First-principles data

| formula | case | functional | remark | Arrhenius activation energy referenced to the adsorbed state at 250 °C [eV] | log10 of the prefactor of the reaction from the adsorbed state in s⁻¹ at 250 °C | log10 of the rate constant from the adsorbed state in s⁻¹ at 250 °C | log10 kr (reverse reaction, kr in s⁻¹) at 250 °C | log10 of the reaction probability at 250 °C |
|---|---|---|---|---|---|---|---|---|
| a-SiO2 with a surface OH coverage of 4.1 per nm² | reaction [C5H8O2]H* + RuO4 → [C5H8O2]ORuO2(OH)* at a full inhibitor layer of pivalic acid (bound by tBuCOOH + OH* → C5H9O2* + H2O; 2.8 per nm²), A = 1.45 nm², P = 10 Pa | transition-state theory on r2SCAN+rVV10 | not checked against measurements; one patch of a glass that a learned potential made; the slab has a lower form; with estimated vibrations | 1.35 | 12.2 | -0.8 | -6.2 | -11.8 |